a 3-atom Ru cluster on Si(111), with one H on each top Si atom, lowest form found, including any reaction with the surface by r²SCAN+rVV10 (remark: an atom lies within the surface; the lowest form lies wholly beneath the top layer; it reacts with the surface, and a lower structure may well be missing) => shortest distance to a surface Si atom 2.32 Å, net Hirshfeld spin moment on the cluster 0.5 μB